Simulation summary

| formula | symmetry | functional | refractive index at 589 nm (at 32° from a) | refractive index at 589 nm (at 41° from c) | refractive index at 589 nm (along b) |
|---|---|---|---|---|---|
| C₄H₄O₄ | Pc | r²SCAN+rVV10 shifted to the HSE06 gap | 1.44 | 1.71 | 1.98 |